Crystal & Symmetry & System & Method & Remark & Result & expt. \\
\hline
CaRuO2S & P4/mmm & - & PBE & doubtful & magnetic moment 0.13 Bohr magnetons per atom & - \\
KLaRu2O6 & P4/mmm & - & r2SCAN & doubtful & largest local spin magnetic moment μ_spin 1.385 μB & - \\
LiCdPO4 & Pnma & -1.5% uniaxial strain along [100] & PBEsol & - & strain-induced change in total energy 0.745 meV per atom; σ_uniaxial (tensile > 0) -1.187 GPa & - \\
PbSc2ZrO6 & R32 & 16 GPa & PBEsol & - & hole effective mass (harmonic mean over directions) 1.728 m0 & - \\
Hf9Mo3CrAs & P6_3/mmc & - & PBE & - & magnetic moment 0.00 Bohr magnetons per atom & - \\
ordered Sn0.5Si0.5O2 & Cmmm & - & PBE+D3 & - & cell volume per atom 10.2 Å^3/atom & - \\
MoC (molybdenum monocarbide) & P6_3mc & - & r2SCAN & - & electronic DOS in a window of about ±0.2 eV centered on the Fermi energy 0.377 states/eV per atom; relative total energy (P3m1 phase taken as zero) -58.54 meV per atom & - \\
MgTiO3 & P4mm & - & AM05 & - & frequency of the lowest Γ-point optical mode (negative values denote imaginary frequencies) 93.43 cm-1; average high-frequency dielectric constant 4.083; polarization-averaged long-wavelength refractive index 2.021; Δn (ne − no) -0.068 & MgTiO3 (geikielite (hexagonal), R-3): refractive index 2.19 (mean index) \\
CaMg2Sb2 & P-3m1 & on the lattice of CaMg2Bi2 & PBEsol & - & Debye temperature (elastic) 271.2 K & - \\
cassiterite (tin(IV) oxide) & - & (110) plane strained biaxially by -1.2% & PET-MAD-S 1.6 (machine-learned potential) & - & strain-induced change in total energy 6.214 meV per atom; average in-plane stress (σxx + σyy)/2 (tensile > 0) -6.947 GPa & - \\
GeSb2S2Te2 & - & 2D slab, under an in-plane biaxial strain of -1.6% & rVV10 & - & conduction-band effective mass 0.31 m0 & - \\
ordered Ga0.5Al0.5P0.75As0.25 & Pm & - & PBEsol & doubtful & average high-frequency dielectric constant 9.986; polarization-averaged long-wavelength refractive index 3.160 & - \\